At the WC level, Pt7Pd [Fm-3m] (+2.25% biaxial strain in the (001) plane) shows a theoretical band gap of 0.00 eV. According to TPSS, K5H4Cl [#166] has a volume of 25.1 Å³/atom.